Simulation summary

According to r²SCAN, Ti₃Pt₄Si₄ [Immm, #71] has a bulk modulus B_0 of 201 GPa.

According to HSE06, As at the Ge position (As_Ge) (site 2 of 2) in SnGe₂Si₅ [Pmm2, #25] (1-in-8 replacement) has a calculated largest gap near E_F of 0.637 eV and a calculated HOMO-LUMO gap of 0.000 eV.

At the r²SCAN+SOC level, the (0001) Ta₂W₃Mo₂ surface [R-3m, #166] (12.9 Å thick film) shows a DOS near E_F (about ±0.2 eV) of 0.781 states/eV per atom.

At the PBEsol+U level, the (110) surface of K2CuO2 [I4/mmm] (10.9 Å film) shows a magnetic moment per atom of 0.20 μB/atom.

At the revTPSS level, the (11-20) lithium borocarbide surface [P6₃/mmc, #194] (5.5 Å thick film) (remark: doubtful: it includes the strain energy of another functional's geometry) shows a surface energy of 2.73 J/m2.

At the r²SCAN level, neutral C in an interstitial position (Cᵢ) in Ca₂Rh₃Ni [R-3m, #166] (calculated in a cell of 24 atoms) shows a largest displacement magnitude among host-lattice atoms of 0.311 Å.

According to r²SCAN+rVV10, Fe at the Ru position (Fe_Ru) in LaRuSbO₆ [P312, #149] (1-in-6 replacement) has a net spin magnetic moment per cell of 16 μ_B and a maximum local spin moment of 4.071 μ_B.

According to r²SCAN, a neutral Pt vacancy in HfPtNiZn [F-43m] (32-atom cell) has a mean outward NN displacement Δr around the defect of -0.094 Å and a largest displacement magnitude among host-lattice atoms of 0.159 Å.